formula & symmetry & case & functional & calculated electronic band gap [eV] \\
\hline
InCsBr2 & #15 & (001)-oriented surface, t_film = 6.7 Å & sX-LDA & 2.66 \\
WTa4 & #87 & (100)-oriented surface, t_film = 3.6 Å & HSE & 0.00 \\